{"formula": "o-HfO2", "sg": "Pca21", "case": "Vac_O defect, charge +1, spin 1/2, on the O site with 3 Hf at a mean 2.10 Å, about C1 symmetry, nucleus: Hf with 6 O at 2.01 to 2.22 Å, 3.95 Å from the atom with the most spin", "xc": "DD-PBE0 on HSE06 geometries", "remark": "hardly checked against measurements for such a metal; the electron may be partly the host's own; the orbital term is left out, and may be large; the isotropic part lacks core polarization", "¹⁷⁷Hf isotropic hyperfine parameter a_iso [MHz]": 55.0, "¹⁷⁷Hf dipolar HFC A_dip (A∥ = A_iso + 2A_dip) [MHz]": 7.56}